Computed values

Within r2SCAN, amorphous Si66Mg22B12 oxynitride with 43% N (remark: a learned potential made the glass) is found to have a static dielectric constant of 7.19.